DFT results

According to r2SCAN, FeSi3 (space group Cmmm) has a formation enthalpy of -0.12 eV/atom.
At the r2SCAN level, Fe3GeH(111) surface (space group #221) shows a surface energy of 1.23 J/m^2.
According to r2SCAN+rVV10, Ta2S5 (space group #6) has a calculated density of 6.28 g/cm3, an energy above the convex hull of competing phases of 18 meV per atom, a cohesive energy per atom of 5.63 eV/atom and a DOS at E_F of 0.15 per eV per atom.
At the r2SCAN level, Mn3B (space group P42/n) shows a B_0 of 152 GPa.
According to HSEsol, WO3 (space group P63cm) has a total magnetic moment per atom of 0.00 μ_B/atom.
According to r2SCAN+rVV10, Cs2S2 (space group Immm) has a calculated density of 3.30 g/cm3, an energy above the convex hull of competing phases of 12 meV per atom and a cohesive energy per atom of 3.08 eV/atom. Measurements on Cs2S2 (Immm) find a density of 3.83 g/cm³.
At the r2SCAN level, CuFe5N4 (space group #1) shows a formation enthalpy of 0.09 eV/atom.
According to r2SCAN, VFe2Ni9 (space group #164) has a formation enthalpy of -0.12 eV/atom.
According to r2SCAN, MgBeH4 (space group Pnma) has a V/N of 9.1 Å^3/atom.
According to r2SCAN+U, cupric molybdate-III (remark: not an altermagnet) has a spin polarisation of the current along its most favourable direction of 0.00 %, a largest altermagnetic splitting between spin-up and spin-down bands of 0.00 eV and a mean altermagnetic band splitting of 0.000 eV.
At the r2SCAN+rVV10 level, Li2Sn3S4 (space group #166) shows a B_0 of 53 GPa.
At the PBEsol level, VWSi2 (space group Pmn21) shows a total magnetic moment per atom of 0.00 μ_B/atom.
According to r2SCAN+U, HoCdMnScO6 (space group #216) has a calculated density of 6.93 g/cm3 and an energy above the convex hull of competing phases of 287 meV per atom.
At the r2SCAN level, In4C4PH12F13 (space group #160) shows a calculated density of 3.58 g/cm3, an energy above the convex hull of competing phases of 88 meV per atom and a cohesive energy per atom of 3.88 eV/atom.
At the r2SCAN+rVV10 level, IrTaO5 (space group #10) shows a calculated density of 9.17 g/cm3, a cohesive energy per atom of 6.19 eV/atom and a DOS at E_F of 0.171 per eV per atom.
According to r2SCAN+rVV10, Ag3GaSnO5 (space group #12) has a V/N of 13.3 Å^3/atom.
According to r2SCAN, Y6Ni2Ag(011) surface (space group #71) (non-spin-polarized) has an E_vac − E_F of 3.06 eV.
According to r2SCAN, MgSc2SiN4 (space group #11) has a total magnetic moment per atom of 0.00 μ_B/atom.
According to r2SCAN, Ti2Nb3C (space group #2) has a formation enthalpy of -0.34 eV/atom.
At the r2SCAN level, NiMnTi2N4 (space group #59) shows a maximum on-site magnetic moment of 3.07 μ_B, a net magnetization of 0.00 T, a spin polarization ratio at the Fermi energy (absolute value) of 0.00 % and a ferromagnetic stabilization energy relative to the lowest competing magnetic order of -65 meV per magnetic atom.
At the r2SCAN+U+rVV10 level, CuNi9O10 (space group #2) shows a total magnetic moment per atom of 0.05 μ_B/atom.
According to r2SCAN, Th2Mn3Al (space group #166) has a formation enthalpy of -0.16 eV/atom.
At the r2SCAN level, LaHfNbO5 (space group #143) shows a total magnetic moment per atom of 0.00 μ_B/atom.
According to r2SCAN, Y5N4 (space group #2) has a V/N of 16.6 Å^3/atom.